Within rVV10, NbWZr2S8 in P3m1 (1 GPa) is found to have a density of states within about 0.4 eV of the Fermi level of 0.360 states/eV per atom.
Within r2SCAN+D3(BJ), TiNb3S4Se4 in P3m1 (3 GPa) (remark: doubtful) is found to have a density of states within about 0.4 eV of the Fermi level of 0.361 states/eV per atom and a largest spin moment on one atom of 0.521 μB.
Within DFT-r2SCAN, Mn3Al5 in Cmmm (under biaxial strain of +0.75% in the (001) plane) is found to have a density of states within about 0.4 eV of the Fermi level of 0.373 states/eV per atom and a largest spin moment on one atom of 3.021 μB.
HgInGa4Se8 in P-42m (+0.5% biaxial strain in the (001) plane) was studied in DFT-r2SCAN, where its density of states within about 0.4 eV of the Fermi level equals 0.266 states/eV per atom, its energy relative to the unstrained cell equals 0.150 meV/atom and its mean in-plane stress, positive in tension equals 0.243 GPa.
Ti3TaSe8 in P-3m1 was studied in DFT (LDA), where its density of states within about 0.4 eV of the Fermi level equals 0.432 states/eV per atom.
Within DFT-PBEsol, Zr2CrMnCo2 in Cmcm (+3% biaxial strain parallel to (100), zero out-of-plane strain) (remark: doubtful) is found to have a density of states within about 0.4 eV of the Fermi level of 1.233 states/eV per atom, a spin polarisation near the Fermi level of -7.69 %, a largest spin moment on one atom of 1.919 μB, an energy relative to the unstrained cell of 30.32 meV/atom and a mean in-plane stress, positive in tension of 10.97 GPa.
Within WC, BaSrCa2Zn4Sn4 in C2/m (remark: doubtful) is found to have a density of states within about 0.4 eV of the Fermi level of 0.283 states/eV per atom.
TaWSn2S8 in P3m1 was studied in DFT (LDA), where its density of states within about 0.4 eV of the Fermi level equals 0.262 states/eV per atom.
Within vdW-DF2, Hf3Pd4Si4 in Immm (keeping the Hf3Ni4Si4 lattice) is found to have a density of states within about 0.4 eV of the Fermi level of 0.311 states/eV per atom.
Hf4ZrS8Te2 in C2/m (1 GPa) was studied in rev-vdW-DF2, where its density of states within about 0.4 eV of the Fermi level equals 0.203 states/eV per atom.
Zr3CN2 in P-3m1 was studied in DFT (LDA), where its density of states within about 0.4 eV of the Fermi level equals 0.296 states/eV per atom.
TaW3SSe7 in P3m1 was studied in r2SCAN+D3(BJ), where its density of states within about 0.4 eV of the Fermi level equals 0.197 states/eV per atom.
SrCoPdO6 in P-31m ([0001] axis strained uniaxially by +1%) was studied in DFT-r2SCAN (remark: doubtful: a missing or small moment may come from starting with too little spin, or none), where its density of states within about 0.4 eV of the Fermi level equals 0.622 states/eV per atom and its spin polarisation near the Fermi level equals -29.85 %.
Sc3GeN2 in P63/mmc was studied in SCAN+rVV10, where its density of states within about 0.4 eV of the Fermi level equals 0.197 states/eV per atom.
Within DFT-r2SCAN, Ti6CrAl5 in P2/m is found to have a density of states within about 0.4 eV of the Fermi level of 0.807 states/eV per atom.
Within DFT-PBEsol, FeCo2Ni2Pt in Cm is found to have a density of states within about 0.4 eV of the Fermi level of 1.053 states/eV per atom, a spin polarisation near the Fermi level of -45.35 % and a largest spin moment on one atom of 2.737 μB.
Within LAK, Sr3Ga2S6 in I4/mmm is found to have a density of states within about 0.4 eV of the Fermi level of 0.106 states/eV per atom.
Within HISS, Zr2TiCo2Si3 in Cmc21 (under biaxial strain of +2% in the (001) plane) is found to have a density of states within about 0.4 eV of the Fermi level of 0.441 states/eV per atom, an energy relative to the unstrained cell of 14.26 meV/atom and a mean in-plane stress, positive in tension of 7.612 GPa.
Hf2SnV2S10 in P-3m1 (keeping the Hf2SnV2Se10 lattice) was studied in DFT-r2SCAN, where its density of states within about 0.4 eV of the Fermi level equals 0.359 states/eV per atom, its spin polarisation near the Fermi level equals 86.63 % and its largest spin moment on one atom equals 1.465 μB.
Ag12CuIn3 in P4/mmm was studied in DFT (LDA), where its density of states within about 0.4 eV of the Fermi level equals 0.303 states/eV per atom.
Within r2SCAN+SOC, InSnCu2 in P-3m1 (P-3m1 order with 25% unlike pairs) is found to have a density of states within about 0.4 eV of the Fermi level of 0.343 states/eV per atom.
Within rev-vdW-DF2, Ta2Pt2S6TeSe in Cm is found to have a density of states within about 0.4 eV of the Fermi level of 0.409 states/eV per atom.
Within rev-vdW-DF2, Hf3Ti2Se7Te3 in P3m1 (keeping the Hf3Zr2Se7Te3 lattice) is found to have a density of states within about 0.4 eV of the Fermi level of 0.380 states/eV per atom.
CoNi5O8 in F-43m (under biaxial strain of +1% in the (111) plane) was studied in DFT-r2SCAN (remark: doubtful: the cells may be in different spin or electronic states, so their differences needn't come from the stated change), where its density of states within about 0.4 eV of the Fermi level equals 0.753 states/eV per atom, its spin polarisation near the Fermi level equals 33.88 % and its largest spin moment on one atom equals 2.355 μB.